DFT results

At the PBEsol on HSE06 geometries level, the Al_Hf-W_Hf associate in ordered Hf0.5Zr0.5O2 (Pc) (polar orthorhombic phase, Hf and Zr in alternate (001) planes, charge -1, spin 1, about C1 symmetry, nucleus: W with 7 O at 1.98 to 2.31 Å, part of the defect and with the most spin) (remark: transition-metal guests' couplings missed their lab check; the orbital term is left out, and may be large; the isotropic part lacks core polarization) shows an anisotropic ¹⁸³W hyperfine coupling constant b (A∥ = a + 2b) of 9.58 MHz.